At the r2SCAN+D4 level, tetragonal In1 K1 Mg2 S4 in I-42m, No. 121 shows a conduction-band effective mass of 0.28 m0.